Q: What does DFT (r2SCAN) give for TlGaS2 (thallium gallium disulfide) [I222] (remark: doubtful: the cell and its end members may not have kept one structure)?
A: The ΔE_mix vs. I4/mcm TlS and I4/mcm GaS is 14.72 meV/atom.